Calculated properties

monoclinic ScAl5N6 (010) in C2/m, 8.8 Å slab by GGA-PBEsol -> ionization potential 4.69 eV
monoclinic ZrSnS4 in P2/m, two-dimensional crystal, 2-layer-thick film by rev-vdW-DF2 -> ionization potential 6.91 eV